Calculated properties

compound & method & remark & result \\
\hline
Sb_Hf defect in a free-standing 1T-HfS₂ monolayer & r²SCAN+rVV10 & a lower bound, as the guest's own compounds aren't counted; not checked against measurements & formation energy when neutral (Hf-rich, with Sb from solid Sb) 5.23 eV; formation energy when neutral (S-rich, with Sb from solid Sb) 0.02 eV \\
C on Se's site beside C on Se's site in the same plane in free-standing monolayer 2H-WSe₂ & r²SCAN+rVV10 & not checked against measurements & formation energy when neutral (from graphite and solid Se) 6.18 eV \\
B-site Hf substitutional in a freestanding hexagonal BN sheet & rev-vdW-DF2 & depends on the cell's size; a lower bound, as the guest's own compounds aren't counted; not checked against measurements & formation energy when neutral (B-rich, with Hf from hcp Hf) 4.00 eV; formation energy when neutral (N-rich, with Hf from hcp Hf) 1.45 eV \\
OH on S's site in free-standing monolayer SnS (puckered) & HSE06 & a lower bound, as the guest's own compounds aren't counted; not checked against measurements & formation energy when neutral (Sn-rich, with O from O2 gas and H from H2 gas) -1.36 eV; formation energy when neutral (S-rich, with O from O2 gas and H from H2 gas) -0.54 eV \\
H_ad–Ru_W complex, free-standing 2H-phase WS₂ single layer & r²SCAN+rVV10 & not checked against measurements & formation energy when neutral (from hcp Ru, H2 gas and bcc W) 3.10 eV \\
free-standing single layer of 1T-PtSe₂ with one adsorbed yttrium atom & rev-vdW-DF2 & depends on the cell's size; the same atoms are lower as another defect; not checked against measurements & formation energy when neutral (from hcp Y) -0.62 eV \\
free-standing 2H-MoSe₂ monolayer with Bi at the Mo site & rev-vdW-DF2 & a lower bound, as the guest's own compounds aren't counted; not checked against measurements & formation energy when neutral (Mo-rich, with Bi from solid Bi) 5.00 eV; formation energy when neutral (Se-rich, with Bi from solid Bi) 3.15 eV \\
isolated chlorine adatom on an unsupported 2H-WTe₂ monolayer & HSE06 & not checked against measurements & formation energy when neutral (from Cl2 gas) 0.25 eV \\